| crystal | space group | method | remark | result |
|---|---|---|---|---|
| ZnScRbBrCl5 | P1, #1 | SevenNet-l3i5+D3(BJ) (machine-learned potential) | - | bulk modulus 19 GPa |
| ZrSn2S5Se | P3m1 | DFT-LDA | without LO-TO splitting | top optical phonon 351 cm-1 |
| Ba2Ag | I4/mmm | DFT (PBEsol) | - | density of states within about 0.2 eV of the Fermi level 0.934 states/eV per atom; mean Fermi velocity 3.870 10⁵ m/s; shear modulus (Hill average) 10.37 GPa; Young's modulus (Hill average) 25.95 GPa; elastic constant C11 37.21 GPa; elastic constant C12 10.05 GPa |
| VZrHfN3 | P-6m2, #187 | DFT (PBEsol) | without LO-TO splitting | top optical phonon 654 cm-1 |